1. PbMoTeO6 (P-421m): r2SCAN volume per atom 15.6 Å3/atom
2. TlMgSc (P6_3/mmc, No. 194): r2SCAN volume per atom 22.3 Å3/atom
3. HfScBr4F2 (P-1, No. 2): r2SCAN+rVV10 volume per atom 24.5 Å3/atom
4. NaB2F7 (Cmcm, No. 63): PBE volume per atom 16.2 Å3/atom